DFT results

| Compound | Symmetry | Theory | Result | measured |
|---|---|---|---|---|
| MgBe₂P₂ | P3̄m1 | LAK | ρ_calc 2.43 g/cm^3; formation energy with respect to competing phases -53 meV per atom | - |
| NaVO₃ (sodium metavanadate) | P4mm | r2SCAN | ρ_calc 3.49 g/cm^3; formation energy with respect to competing phases 76 meV per atom; cohesive energy 5.28 eV per atom | NaVO3 (β, metamunirite, Pnma): density 2.92 g/cm³ (calculated from unit cell, X-ray) |